r2SCAN+rVV10 gives La3Au3Sb4 (No. 220) a vib. free energy (50 K) of 18 meV atom⁻¹, a vib. free energy (100 K) of 10 meV atom⁻¹, a vib. free energy (200 K) of -19 meV atom⁻¹, a vib. free energy (298 K) of -60 meV atom⁻¹, a vib. free energy (600 K) of -230 meV atom⁻¹ and a vib. free energy (1000 K) of -515 meV atom⁻¹.
r2SCAN+U gives Mg2MnTaO6 (No. 1) a vib. free energy (50 K) of 71 meV atom⁻¹, a vib. free energy (100 K) of 70 meV atom⁻¹, a vib. free energy (200 K) of 63 meV atom⁻¹, a vib. free energy (298 K) of 49 meV atom⁻¹, a vib. free energy (600 K) of -28 meV atom⁻¹ and a vib. free energy (1000 K) of -185 meV atom⁻¹.
r2SCAN+rVV10 gives Rb2Hg2PdBr8 (No. 12) a vib. free energy (50 K) of 15 meV atom⁻¹, a vib. free energy (100 K) of 5 meV atom⁻¹, a vib. free energy (200 K) of -30 meV atom⁻¹, a vib. free energy (298 K) of -77 meV atom⁻¹, a vib. free energy (600 K) of -266 meV atom⁻¹ and a vib. free energy (1000 K) of -575 meV atom⁻¹.
r2SCAN+rVV10 predicts that RbBi2 (Fd-3m) has a vib. free energy (50 K) of 8 meV atom⁻¹, a vib. free energy (100 K) of -4 meV atom⁻¹, a vib. free energy (200 K) of -45 meV atom⁻¹, a vib. free energy (298 K) of -98 meV atom⁻¹, a vib. free energy (600 K) of -305 meV atom⁻¹ and a vib. free energy (1000 K) of -641 meV atom⁻¹.
r2SCAN predicts that delafossite EuCuO2 has a vib. free energy (50 K) of 50 meV atom⁻¹, a vib. free energy (100 K) of 47 meV atom⁻¹, a vib. free energy (200 K) of 32 meV atom⁻¹, a vib. free energy (298 K) of 8 meV atom⁻¹, a vib. free energy (600 K) of -104 meV atom⁻¹ and a vib. free energy (1000 K) of -310 meV atom⁻¹.
r2SCAN+rVV10 gives Sr5Se4S (No. 139) a vib. free energy (50 K) of 23 meV atom⁻¹, a vib. free energy (100 K) of 18 meV atom⁻¹, a vib. free energy (200 K) of -5 meV atom⁻¹, a vib. free energy (298 K) of -40 meV atom⁻¹, a vib. free energy (600 K) of -192 meV atom⁻¹ and a vib. free energy (1000 K) of -452 meV atom⁻¹.
r2SCAN predicts that TaW (No. 74) has a vib. free energy (50 K) of 28 meV atom⁻¹, a vib. free energy (100 K) of 24 meV atom⁻¹, a vib. free energy (200 K) of 5 meV atom⁻¹, a vib. free energy (298 K) of -25 meV atom⁻¹, a vib. free energy (600 K) of -162 meV atom⁻¹ and a vib. free energy (1000 K) of -403 meV atom⁻¹.
r2SCAN gives In2MoO6 (No. 136) a vib. free energy (50 K) of 64 meV atom⁻¹, a vib. free energy (100 K) of 63 meV atom⁻¹, a vib. free energy (200 K) of 53 meV atom⁻¹, a vib. free energy (298 K) of 36 meV atom⁻¹, a vib. free energy (600 K) of -52 meV atom⁻¹ and a vib. free energy (1000 K) of -226 meV atom⁻¹.